Simulation summary

Substitutional vanadium on the Al site in AlN (aluminum nitride) (charge -1, spin 3/2, about C1 symmetry, nucleus: Al with 4 N at 1.83 to 1.91 Å, 3.12 Å from the atom with the most spin) was studied in PBEsol on HSE06 geometries, where its ²⁷Al C_Q equals -4.57 MHz and its Voronoi spin population of the atom equals 0.026 electrons.
Substitutional Mg on the Al site (Mg_Al) in θ-alumina (charge +1, spin 1, on the Al site with 6 O at a mean 1.93 Å, about Cs symmetry, nucleus: Al with 6 O at 1.87 to 1.97 Å, 1.97 Å from the atom with the most spin, mean of 2 alike) was studied in r2SCAN on HSE06 geometries, where its ²⁷Al C_Q equals 3.51 MHz and its Voronoi spin population of the atom equals -0.006 electrons.